* gas-phase dissociation TiCpBr2⁺ → TiCpBr⁺ + Br: ωB97M-V//ωB97X-D3(BJ) (remark: not checked against measurements) energy of dissociation at 0 K 2.59 eV
* the gas-phase dissociation SiCl2(NCO)⁻ → SiCl2⁻ + NCO: ωB97M-V//ωB97X-D3(BJ) (remark: not checked against measurements) energy of dissociation at 0 K 4.91 eV